Simulation summary

Compound	Space group	Functional	Remark	Total magnetic moment per atom [μB per atom]	expt.
FeBe₃	Pm3̄m, #221	r2SCAN	-	0.43	-
La₂BiN	P4/nmm, #129	r²SCAN+rVV10	-	0.00	-
LiFe₆Ge₄	R3̄m, #166	r2SCAN	-	0.00	-
potassium tellurite	P3̄, #147	HSE06	-	0.00	-
Mg3Ag4	I4/mmm	r2SCAN	-	0.00	-
magnesium hexafluorotitanate	Fm3̄m, #225	PBE0	-	0.00	-
TcIr₃Al₄	Pmmm, #47	r2SCAN	the magnetic order is undecided	0.09	-
BaAuZn₂Ge	I4mm, #107	r2SCAN	-	0.00	-
LaTeCl	Pnma, #62	optB86b-vdW	-	0.00	-
BaGa2As2O7	R32	r2SCAN	-	0.00	-
YHf₂Ru₃	P4/mmm, #123	PBEsol	-	0.00	-
Y₆FeSb₂	P6̄2m, #189	r²SCAN+rVV10	-	0.06	-
Ti₂CSe	P6₃/mmc, #194	r2SCAN	-	0.00	-
AcAlO3	Pm-3m	HSE06	-	0.00	-
Cu₂InSn₂	P4/nmm, #129	r2SCAN	-	0.00	-
PbSb2O6-type strontium metaantimonate	-	r²SCAN+rVV10	-	0.00	-
BaGd2O4	Pnma	r2SCAN	-	0.00	-
CuAu-type NiPt	-	r2SCAN	-	0.65	NiPt (disordered, Fm-3m): saturation moment per atom 0.25 μB (disordered, vibrating sample magnetometer)
Zr₃W₃N	Fd3̄m, #227	r2SCAN	-	0.00	-
Cu₂Ta₄O₁₁	C2/c, #15	r2SCAN	-	0.00	-
Mg₂TeO₅	C2/c, #15	r2SCAN	-	0.00	-
HfCoSi	Pnma, #62	r2SCAN	-	0.27	-
BaNiN	Pnma, #62	r2SCAN	-	0.00	-
Pa₃Sb	Pm3̄m, #221	r2SCAN	-	0.00	-